Simulation summary

| Formula | System | Method | Remark | Result |
|---|---|---|---|---|
| bcc Mo bicrystal containing interstitial H at an asymmetric Σ75 boundary, (3 -4 0)∥(2 -11 10), misoriented by 52.2° | MLIP stability rank 66/210 (rank 1 most stable), solute coverage 0.67 atoms/nm² | LAK + Landauer transport | the same calculation in r2SCAN missed its lab check on pure metals' clean boundaries | increase in resistance-area product over the clean boundary 0.016 fΩ m²; RA 1.02 fΩ m²; 1 − T̄ for electrons incident from the (3 -4 0) grain (T̄ = mean transmission probability) 53.9 %; 1 − T̄ for electrons incident from the (2 -11 10) grain (T̄ = mean transmission probability) 53.2 %; Landauer–Büttiker conductance per unit area 0.5276 ×10¹⁵ S/m² |
| hcp Ru (10-11)[1-210] symmetrical tilt grain boundary containing Cl | sitting substitutionally on Ru positions, solute excess counted as 7.6 solute atoms per nm² | LAK + Landauer transport | the same calculation in r2SCAN missed its lab check on pure metals' clean boundaries; the solute changed the boundary's structure; may not be converged | increase in resistance-area product over the clean boundary 0.457 fΩ m²; RA 0.745 fΩ m²; average reflection probability R 54.8 %; Landauer–Büttiker conductance per unit area 0.7355 ×10¹⁵ S/m² |